DFT results

Y-Ru-Zn compound Y<sub>2</sub>RuZn<sub>3</sub> [Cmcm] | r²SCAN | formation enthalpy -0.41 eV/atom